Calculated properties

A neutral P vacancy (V_P) in cubic Ag3PSe4 (P-43n, #218) (32-atom cell, from the pure elements) was studied in r2SCAN+D4 (remark: doubtful: the cell's symmetry or starting geometry may have kept it from a lower structure), where its formation energy equals 3.0 eV.
Within r²SCAN, the (10-10) surface of hexagonal calcium nickel indium germanide Ca3NiIn3Ge2 (P-62m, #189) (6.3 Å film) is found to have an electron work function of 3.5 eV.
The (100) surface of tetragonal gadolinium platinum silicide GdPt2Si2 (P4/nmm, #129) (4.2 Å film) was studied in r²SCAN, where its density of states within about 0.2 eV of the Fermi energy equals 0.592 states/eV per atom, its spin polarization ratio near the Fermi energy equals -11.22 % and its highest spin magnetic moment among all atomic sites equals 6.827 μ_B.
An Al substitutional on Mg (Al_Mg) in tetragonal magnesium cadmium mercury sulfide MgCd2Hg2S5 (I-4m2, #119) (1 in 5) was studied in HSE, where its calculated largest energy gap near the Fermi level equals 1.599 eV and its calculated energy gap between occupied and unoccupied states equals 0.000 eV.